Calculations on orthorhombic bismuth metasilicate (space group Cmc2₁) with a learned potential, harmonic, on a structure that the potential relaxed and DFT didn't yield a lowest zone-center optical phonon frequency (MLIP, imaginary shown as negative) of 51 1/cm, a highest Γ-point phonon frequency without LO-TO splitting (machine-learning potential) of 1060 1/cm, a minimum phonon frequency over cell-doubling q-points with a machine-learned interatomic potential (negative values denote imaginary frequencies) of 22 1/cm, a MLIP minimum phonon frequency ω_min (negative if imaginary, otherwise 0) of 0 1/cm, a highest phonon frequency from a machine-learned interatomic potential of 1094 1/cm and a mean phonon frequency ⟨ω⟩ (MLIP) of 372 1/cm.